Within DFT-r2SCAN, C substituting for S in zinc-blende CdS (space group F-43m) (1 in 16) (remark: doubtful) is found to have a highest spin magnetic moment among all atomic sites of 0.638 μB. A neutral Si interstitial in SnSi5Ge6 (space group P2) (24-atom cell) was studied in SOGGA11, where its highest spin magnetic moment among all atomic sites equals 0.000 μB. Within DFT-r2SCAN, a Ti dopant on a Nb site in Co5Nb4Sb5 (space group I-4) (site fraction 1/8) is found to have a highest spin magnetic moment among all atomic sites of 0.168 μB. Within optPBE-vdW, the (110) surface of Fr2NaFeCl6 (space group Fm-3m) (14.6 Å film) is found to have a highest spin magnetic moment among all atomic sites of 3.852 μB. Li12Nb4O13P (space group P1) was studied in DFT-r2SCAN (remark: doubtful), where its highest spin magnetic moment among all atomic sites equals 0.158 μB. Within DFT-r2SCAN, Cl2Cu3H6O6Zn (space group P-3m1) is found to have a highest spin magnetic moment among all atomic sites of 0.702 μB. Within DFT-PBEsol, the GeNiO3 (0001) surface (space group R-3) (18.2 Å thin film) is found to have a highest spin magnetic moment among all atomic sites of 1.572 μB. the Ni3O6Tl (010) surface (space group C2/m) (8.4 Å thin film) was studied in r2SCAN+rVV10, where its highest spin magnetic moment among all atomic sites equals 0.808 μB. Within vdW-DF-C09, Rb2MnBr4 (space group I4/mmm) is found to have a highest spin magnetic moment among all atomic sites of 4.364 μB. Within DFT-PBEsol, the BiBrMnSe2 (010) surface (space group Pnma) (8.0 Å thin film) (remark: not the ground state) is found to have a highest spin magnetic moment among all atomic sites of 4.300 μB. the MnO4Ti (100) surface (space group I-4m2) (3.7 Å thin film) was studied in vdW-DF-C09, where its highest spin magnetic moment among all atomic sites equals 2.551 μB. A sheet of AgCoCl3 (space group Cmc21) (1 layer) was studied in EV93 (remark: not the ground state), where its highest spin magnetic moment among all atomic sites equals 2.520 μB.